First-principles data

monoclinic Ca4BaTe3Se2 (space group Cm) / DFT-HSE06 / min. Se–1NN distance: 2.997 angstrom / longest Se bond length in the first coordination shell: 3.232 angstrom
monoclinic arsenic monoselenide (space group P21/c) / r²SCAN+D3(BJ) / min. Se–1NN distance: 2.381 angstrom / longest Se bond length in the first coordination shell: 2.397 angstrom
orthorhombic SnHg2Cu4GeSe8 (space group Amm2), +0.75% [010]/[100] shear strain / DFT-r2SCAN (remark: doubtful: the differences between the cells may be largely numerical noise or rounding) / min. Se–1NN distance: 2.408 angstrom
La4SeS3O4 (space group Cm) / DFT-r2SCAN / min. Se–1NN distance: 2.233 angstrom / longest Se bond length in the first coordination shell: 2.233 angstrom
monoclinic GaIn3Te3Se (space group Cm) / DFT-r2SCAN / min. Se–1NN distance: 2.894 angstrom / longest Se bond length in the first coordination shell: 3.000 angstrom
Ag2SiSe3 (space group Cc) / DFT-PBEsol / min. Se–1NN distance: 2.244 angstrom / longest Se bond length in the first coordination shell: 2.690 angstrom
monoclinic Pt3TaSe8 (space group C2/m) / r²SCAN+D3(BJ) / min. Se–1NN distance: 2.496 angstrom / longest Se bond length in the first coordination shell: 2.608 angstrom
monoclinic Pt3SnSe8 (space group C2/m) / r²SCAN+D3(BJ) / min. Se–1NN distance: 2.516 angstrom / longest Se bond length in the first coordination shell: 2.694 angstrom